Calculated properties

HSE06 on r2SCAN geometries run on hexagonal ZnO (zinc oxide) in P6_3mc, interstitial H at the threading screw (c-type) dislocation, Burgers vector b = [0001], ξ ∥ [0001], most stable core structure found, defect spacing of 10.4 Å along the dislocation line (remark: the same calculation in r2SCAN missed its lab check in Si) finished: defect–dislocation binding energy for q = +1, positive for attraction = 1.63 eV